| crystal | space group | theory | optical absorption per unit volume of a small spherical particle in water between 400 and 700 nm [μm²/μm³] | optical absorption per unit volume of a small spherical particle in water between 700 and 1350 nm [μm²/μm³] |
|---|---|---|---|---|
| Ba2RhAg | P2_1/m, monoclinic | DFT (r2SCAN) | 17 | 5.9 |
| Ba2MgPd2 | C2/m | DFT (r2SCAN) | 24 | 8.5 |
| Zr2NbIr | P4/mmm | DFT (r2SCAN) | 13 | 3.9 |
| ordered W0.4Mo0.6 | I4/mmm, tetragonal | DFT (r2SCAN) | 9.2 | 5.0 |
| Sr3PdAl3Si2 | P-62m, hexagonal | DFT (r2SCAN) | 16 | 5.0 |
| ZrRhGe | P-62m, hexagonal | DFT (r2SCAN) | 8.4 | 3.2 |
| Sc6Rh2Ga | Immm, orthorhombic | DFT (r2SCAN) | 17 | 5.0 |
| Cs2AgSnCl6 | I4/mmm, tetragonal | r2SCAN+rVV10 | 10 | 3.4 |